First-principles data

Sr2GaTaO6 (I4/m, #87), -1% biaxial strain in the (001) plane | PBE | conduction-band effective mass 1.41 mₑ